Computed values

When Zr on Ta's site at the ⟨100⟩ edge dislocation in Ta (Im-3m) (Burgers vector ⟨100⟩, line along ⟨011⟩, glide plane (011), one defect per 9.3 Å of line) is calculated with PBEsol, the distance from Zr to its nearest atom (in the bulk) is 2.89 Å and the Löwdin charge of Zr (in the bulk) is -0.04 e.